First-principles data

According to r2SCAN+rVV10, the (310) surface plane of Sc$_5$Ga$_3$ (I4/mcm, #140) has a work function Φ of 3.76 eV.
According to r²SCAN, the (0001) surface of Li2CuAl2 (R-3m) has a work function Φ of 2.40 eV.
According to r²SCAN, the (013) surface plane of RuIr$_3$O$_8$ (Immm, #71) has a work function Φ of 5.69 eV.
At the r²SCAN level, the (10$\bar{1}$6) surface plane of Ni$_2$TiSi (P6$_3$/mmc, #194) (spin polarization neglected) shows a work function Φ of 3.97 eV.
According to r²SCAN, the (10$\bar{1}$2) surface plane of YNbN$_2$ (P6$_3$/mmc, #194) has a work function Φ of 3.48 eV.
At the r²SCAN level, the (211) surface plane of HfGe (Pnma, #62) shows a work function Φ of 3.90 eV.
According to r²SCAN, the (221) surface plane of MgRh$_3$ (Pm$\bar{3}$m, #221) has a work function Φ of 4.42 eV.
At the r²SCAN level, the (130) surface plane of Sr$_2$Pd$_4$Zn$_5$ (Fmmm, #69) shows a work function Φ of 3.34 eV.